Computed values

formula; symmetry; case; functional; remark; result
loss of one H atom from adsorbed CH4 to the Hf/N-terminated HfN(100) surface, leaving CH3* and H*; -; -; rev-vdW-DF2; this method missed its lab check; apparent activation energy relative to the gas-phase reactant 1.11 eV
bare Ru(0001) slab; -; "O atom (in O3Ru; bonded to Ru, and to 2 Ru of the surface) of the adsorbed product of the step RuO4 → RuO3* + O*, coverage = 0.99/nm2"; r²SCAN on r²SCAN+rVV10 geometries; the product may have lower forms; "net Bader charge of the oxygen atom in the ground state -0.83 e; final-state Bader charge of O, including the core-hole charge -0.64 e; Bader electron gain ΔN of the adsorbate in response to core ionization (overestimates the transferred charge) 0.87"
wurtzite gallium nitride; P63mc; substitutional Na on the Ga site, charge 0, spin 1, about Cs symmetry, nucleus: Ga with 4 N at 1.93 to 1.96 Å, 1.96 Å from the atom with the most spin, mean of 2 alike; hybrid DFT (HSE06); the isotropic part lacks core polarization; "Fermi contact term for ⁶⁹Ga -46.3 MHz; ⁶⁹Ga anisotropic hyperfine parameter b (A∥ = a + 2b) 1.25 MHz"
hexagonal La2O3; P-3m1; Ge on La's site, charge -1, atom: O with 1 Ge at 1.91 Å and 3 La at 2.48 to 2.62 Å, 1.9 Å from the defect; DFT (r2SCAN); -; "net Bader charge on O in the ground state -1.37 e; Δq_Bader(O) relative to the pristine bulk 0.00 e"